Within DFT (PBEsol), GaInO3 (C2/m) is found to have a mean electron mass of 0.18 m_e.

TaNbO5 (Pmc21) (+0.75% uniaxial strain parallel to [010]) was studied in AM05 (remark: doubtful), where its mean electron mass equals 0.72 m_e.

Within mBJ, ScYO3 (R3c) (-1.5% uniaxial strain parallel to [0001]) (remark: doubtful) is found to have a mean electron mass of 2.92 m_e.

Li2TaNbO6 (R3) was studied in DFT (PBE) (remark: doubtful), where its mean electron mass equals 1.43 m_e.

Within GLLB-SC, Ga2InP3 (P3m1) is found to have a mean electron mass of 0.11 m_e.

Within DFT-LDA, PbZrO2Se (P4/mmm) (at 20 GPa) is found to have a mean electron mass of 0.15 m_e.

LiAlTi2O6 (Pmm2) (at 9 gigapascals) was studied in r2SCAN meta-GGA (remark: doubtful), where its mean electron mass equals 3.82 m_e.

HfPtS4 (P2/m) (under biaxial strain of +1.5% in the (100) plane) was studied in MS2, where its mean electron mass equals 0.46 m_e.

Within DFT (PBE), YAlO3 (I4/mcm) is found to have a mean electron mass of 0.66 m_e.

Mg2Cd6S3Se5 (Cm) (under biaxial strain of +2% in the (001) plane) was studied in DFT (PBE), where its mean electron mass equals 0.11 m_e.

Within DFT (PBEsol), RbSO2F (P21/m) (biaxially strained by +2% in the (001) plane, cell otherwise fixed) (remark: doubtful) is found to have a mean electron mass of 1.89 m_e.

MgTe3 (P-421m) was studied in DFT (PBEsol), where its mean electron mass equals 0.16 m_e.

Within r2SCAN+D3(BJ), CdSc2SnO6 (P-3m1) is found to have a mean electron mass of 0.57 m_e.

Within revPBE, In3BN4 (Pm) (remark: doubtful: the gap is so narrow that the bands may be inverted) is found to have a mean electron mass of 0.07 m_e.

ordered CdSe0.25Te0.75 (R3m) was studied in DFT (PBEsol), where its mean electron mass equals 0.04 m_e.

Within DFT (PBE), KBiHf2O6 (Pmm2) is found to have a mean electron mass of 1.38 m_e.

ordered Ge0.5Si2.5N4 (Pm) (under biaxial strain of -0.75% in the (001) plane) was studied in DFT (PBE), where its mean electron mass equals 0.47 m_e.

Within DFT (PBE), InF3 (Pm-3m) (under biaxial strain of -2% in the (110) plane) is found to have a mean electron mass of 0.41 m_e.

Within r2SCAN+rVV10, SiCO4 (P4/nbm) is found to have a mean electron mass of 0.31 m_e.

Within DFT (PBE), ordered Ge0.375Si0.625 (Amm2) (under biaxial strain of -2% in the (100) plane) (remark: doubtful: the gap is so narrow that the bands may be inverted) is found to have a mean electron mass of 0.25 m_e.

Within DFT (PBE), MgCdSn2O6 (R3) is found to have a mean electron mass of 0.22 m_e.

Within PBEsol+D3(BJ), RbCaInP2 (P-4m2) is found to have a mean electron mass of 0.21 m_e.

Ba2ZrTiO6 (Fm-3m) was studied in r2SCAN meta-GGA, where its mean electron mass equals 0.64 m_e.

double perovskite Ca2TiSiO6 (biaxially strained by +4.5% in the (001) plane, cell otherwise fixed) was studied in DFT (PBE), where its mean electron mass equals 1.18 m_e.